Calculated properties

| Formula | Symmetry | Case | Theory | Result |
|---|---|---|---|---|
| YCuMnGe₂ (yttrium copper manganese germanide) | I4̄m2 | - | PBEsol | density of states within about 0.2 eV of the Fermi energy 0.527 states/eV per atom; electron spin polarization in an energy window around EF -26.09 %; polycrystalline shear modulus in the Voigt-Reuss-Hill approximation 56.25 GPa; VRH-averaged elastic modulus E 144.0 GPa; elastic stiffness constant C11 173.5 GPa; elastic stiffness constant C12 60.79 GPa |
| SiC | P4̄m2 | - | r2SCAN | density of states within about 0.2 eV of the Fermi energy 0.231 states/eV per atom |
| MoPt | Pmma | +1% uniaxial strain along [001], other dimensions held | r2SCAN | density of states within about 0.2 eV of the Fermi energy 0.652 states/eV per atom; average vF 4.047 10⁵ m/s; strain energy per atom 2.223 meV/atom; axial stress under uniaxial loading (tensile positive) 4.830 GPa |
| intermetallic InAuNiSn | P3m1 | -0.75% isotropic strain within the (112̄0) plane | PBEsol | density of states within about 0.2 eV of the Fermi energy 0.484 states/eV per atom; average vF 7.840 10⁵ m/s; orientationally averaged unscreened plasma frequency 7.038 eV; ρ × λ (directional average) 9.070 10⁻¹⁶ Ω m²; mean in-plane stress σ∥ (positive = tensile) -0.958 GPa |